Computed values

When Y3NbO7 (C2221) is calculated with DFT (r2SCAN), the formation energy per atom is -3.6 eV/atom.

We ran r2SCAN+rVV10 on CrB-type YSi and found that its modulus of rigidity is 71 GPa and its modulus of elasticity in tension is 171 GPa.

When Cd on Ag's site in AgHF2 (P4/mbm) is calculated with a hydrogen-like model (on r2SCAN's band mass) (remark: a hydrogen-like estimate), the EC − ED of the dopant is 0.04 eV and the distance of the deepest charge transition level from the closer band edge is 0.04 eV.

When K2BiPaO6 (F-43m) is calculated with DFT (r2SCAN), the magnetic moment is 0.0 μB/atom.

When the (041) surface of TaCoNi2 (Cmcm) is calculated with DFT (r2SCAN), the electron work function is 4.8 eV.

We ran DFT (r2SCAN) on a (012) slab of orthorhombic K4RuSb3F24 (#47) and found that its surface energy γ is 0.2 J/m^2.

When Ba24IrO(BO2)(BO3)7P7 (Cm) is calculated with DFT (r2SCAN), the magnetic moment is 0.0 μB/atom.

When a (10-11) slab of rhombohedral Tm3AlO6 (#148) is calculated with DFT (r2SCAN), the surface energy γ is 1.6 J/m^2.

When the (103) surface of NbSe (I41md) is calculated with r2SCAN+rVV10, the surface energy γ is 1.1 J/m^2.

We ran HSEsol on KBaPtBi (Ama2) and found that its calculated lowest direct bandgap is 0.88 eV, its calculated energy gap including spin-orbit interaction is 0.64 eV, its ρ is 7.24 g/cm3 and its energy relative to competing phases is 119 meV/atom.

We ran DFT (r2SCAN) on tetragonal Nb2CoOsSn2 (#122) and found that its ρ is 9.85 g/cm3, its energy relative to competing phases is 65 meV/atom, its E_coh per atom is 5.54 eV/atom and its Fermi-level density of states is 0.82 per eV per atom.

We ran r2SCAN+U on monoclinic CaV2O4 (#14) and found that its formation energy per atom is -2.8 eV/atom.